DFT results

formula	space group	system	theory	remark	result	measured
NbTiHfN3	C2	-	revPBE	-	DOS near E_F (about ±0.4 eV) 0.373 states/eV per atom	-
trigonal tellurium	-	bismuth substitutional (Bi_Te), 1-in-27 replacement	r²SCAN	-	computed E_LUMO − E_HOMO 0.000 eV	-
Zr2YLaO7	Imma	-	PW91	doubtful: it includes the strain energy of another functional's geometry	enthalpy of formation -3.61 eV per atom	-
Ga2In4TeSe5	Cm	-	PET-OMat-S+D3(BJ) (machine-learned potential)	without LO-TO splitting	highest phonon wavenumber at q = 0 (without LO–TO splitting) 249 cm^-1	-
B1 zirconium mononitride(001) surface	-	11.5 Å thin film	PBE	-	surface energy per unit area 1.35 J/m²	-
In2SeS	Pmn21	(100) surface, 8.2 Å film	BLYP+D3	-	ionization potential (IP) 5.25 eV	-
dicobalt carbide (Co2C)	Pnnm	(001)-oriented surface, 7.1 Å thin film	PBE	-	workfunction 5.14 eV	-
Al3NiRu2(100) surface	Cmmm	8.2 Å thin film	PBE	-	workfunction 4.90 eV	-
ZrGeO4	I-4m2	(100) surface, 7.7 Å film	r2SCAN+rVV10	-	ionization potential (IP) 6.94 eV	-
Co2Fe	-	(0001)-oriented film, roughly 12 Å in thickness, a {111} face of the cubic parent, outermost cobalt substituted with platinum	PBE	-	DOS near E_F (about ±0.2 eV) 0.804 states/eV per atom; spin polarisation of the electronic states near the Fermi level -56.77 %; maximum atom-resolved spin moment 2.725 μB	-
ZrHfS4	P2/m	bismuth dopant on a hafnium site (Bi_Hf), 1-in-4 replacement	LDA	doubtful: it includes the strain energy of another functional's geometry	substitution energy 4.98 eV	-
Al6Co5Ru	P4/mmm	neutral oxygen in an interstitial position (O_i), 24-atom supercell	PBE	-	largest displacement magnitude among host-lattice atoms 0.390 Å	-
HgCd3S2Se2(010) surface	Cm	4.3 Å thin film	PBE+D3	-	ionization potential (IP) 5.96 eV	-
Ti2Mo2CN	Imm2	(100) surface, 6.3 Å film	PBE	-	average nearest-neighbor distance ⟨d_NN⟩ 2.024 Å; distance between the top and bottom atomic planes of the slab 4.547 Å; separation of the closest pair of atoms 1.956 Å	-
GdBi2O4I	P4/mmm	La substituting for Gd, 1 in 4	PBEsol	-	computed largest eigenvalue gap in the neighborhood of the Fermi level 1.329 eV; computed E_LUMO − E_HOMO 1.329 eV	-
TiZrSi4	F222	neutral vacancy on the zirconium sublattice (V_Zr), relative to the pure elements, supercell of 36 atoms	MACE-MPA-0 (machine-learned potential)	-	defect formation enthalpy ΔH_f 3.21 eV	-
ScSbSe2Te	R3m	two-dimensional (2D) nanosheet, 1-layer	PBE+D3(BJ)	doubtful	electron affinity χ 4.79 eV	-
HfSnS4	P-3m1	In substituting for Sn, 1 in 4	PET-OMat-S+D3(BJ) (machine-learned potential)	-	substitution energy 0.71 eV	-
perovskite TiYO3(001) surface	Pnma	7.8 Å thin film	PBEsol	doubtful: it includes the strain energy of another functional's geometry	surface energy per unit area 1.39 J/m²	-
LaOH	P4/nmm	nitrogen dopant on an oxygen site (N_O), dopant: N, 12.5%	PBE	-	net spin magnetic moment per cell 1 μB; maximum atom-resolved spin moment 0.414 μB	-
SnCu2Ag(100) surface	Pmn2_1	4.4 Å thin film	PBE	-	workfunction 4.47 eV	-
NbC	P63/mmc	(10-10) surface, 5.4 Å film	PBE	doubtful: it includes the strain energy of another functional's geometry	surface energy per unit area 2.42 J/m²	NbC (Fm-3m): mean surface energy 2.35 J/m²
fluorite-type CuAl2	-	zinc dopant on a copper site (Zn_Cu), 1-in-8 replacement	MACE-MPA-0 (machine-learned potential)	-	substitution energy 0.60 eV	-
Al3ScO6	Cm	-	MACE-MPA-0 (machine-learned potential)	-	atomic volume 9.9 Å³/atom	-